Crystal; Symmetry; System; Functional; Result
Ba3Zn3(TeO6)(PO4)2; P321; electrons; r2SCAN + spin-orbit coupling; "Seebeck coefficient at 300 K (doping 1e+18 per cm³) -410 μV/K; Seebeck coefficient at 300 K (doping 1e+19 per cm³) -219 μV/K; Seebeck coefficient at 300 K (doping 1e+20 per cm³) -72 μV/K"
Na₃P₃O₆N₃H₃·H₂O; C2; -; r2SCAN; "strongest infrared line 3296 cm-1; strongest infrared line's intensity 1402 km/mol; total infrared intensity 13687 km/mol; highest polar longitudinal frequency 3434 cm-1"